Calculated properties

[optB88-vdW//rev-vdW-DF2] reaction Al(MeCp)Cl2* → Al(MeCp)Cl* + Cl* on Al-terminated D023-ZrAl3(110) (remark: this method puts whole depositions too far uphill): ΔEr (each adsorbed species calculated separately) = 0.02 eV
[optB88-vdW//rev-vdW-DF2] reaction Hf(CH3)2Cp2(g) + SiCl4(g) + 9 H2(g) → HfSi(s) + 9/2 C2H4(g) + 3 CH4(g) + 4 HCl(g) (remark: this method missed its lab check, putting depositions too far uphill): ΔE_elec of reaction = 1.26 eV, ΔG_rxn (200 °C, each gas at 1 bar) = 0.97 eV, ΔG_rxn (300 °C, each gas at 1 bar) = 0.71 eV, ΔG_rxn (400 °C, each gas at 1 bar) = 0.48 eV
[PBE0-D3(BJ)//ωB97X-D3(BJ)] gaseous MoCl3(NCMe), name: (acetonitrile)trichloromolybdenum (remark: not checked against measurements; the ion may have a lower form): adiabatic electron affinity including structural rearrangement of the anion = 2.54 eV
[r2SCAN+rVV10] AbC CaB-derived ZrSSe/HfSe2 bilayer with the upper ZrSSe layer translated by 5/6 of the long diagonal, S-Zr-Se from the bottom, sites lettered from the bottom, anions in capitals, strained to a common lattice, AbC AbC is at 1/3 (remark: not checked against measurements): E − E(AbC AbC) = 53.81 meV per unit cell, interlayer spacing d (between the facing atomic planes) = 3.435 Å, potential step ΔV (upper minus lower vacuum) = -102.6 mV
[HISS] a Si vacancy near the interface of Al2O3 on Si(001), 1.8 Å into the Si from interface 2, the lower (001) face of Si against Al2O3, at a site bonded to 4 Si (remark: one site in one model; one charge is only metastable; the defect moves or rebonds away from this site; includes a wider rearrangement of the stack; the same calculation in HSE06 missed its lab check): +1/0 CTL with respect to the VBM of Si = -0.62 eV
[DD-PBE0] H-occupied O vacancy in amorphous In-Nb oxide with In:Nb = 5:1, Fermi level at the conduction band minimum, against ½O2 and ½H2 (remark: a learned potential made the glass; not checked against measurements; single trapped electrons weren't searched, and may be lower in hybrids): SD of E_form over sites (charge state +1) = 0.22 eV
[PBEsol (partly with r2SCAN force constants) + T-matrix and Boltzmann transport] ZnInGaO4 [#160], Ce replacing Zn, ordered model, charge +2, no free-carrier scattering, 1e20 defects/cm³, averaged over directions (remark: the same calculation in r2SCAN missed its lab check on dopants that give free carriers; the defect's scattering is probably a little low; the real, disordered material conducts heat much less well): κL (300 K, defect IFC perturbation only) = 15.1 W/mK
[DD-RSH-CAM] quartz-type GeO2, Rh replacing Ge (remark: less sure for a partly filled d or f shell; a charge may not be stable; the host's gap may be too wide): (-2/-3) thermodynamic transition level above the valence band edge = 8.08 eV, (-2/-3) thermodynamic transition level below the conduction band edge = 0.30 eV